Computed values

We ran HISS on an O vacancy with 2 N in place of 2 O beside it near the interface of monoclinic HfO2(001) on amorphous SiO2 (0.7 Å from interface 1 in m-HfO2) (remark: one site in one model; a nearby site is lower; a lower state of another sort isn't counted; the same calculation in HSE06 missed its lab check) and found that its Fermi level above the monoclinic HfO2 VBM at which charge states +2 and 0 have equal formation energy is 2.74 eV.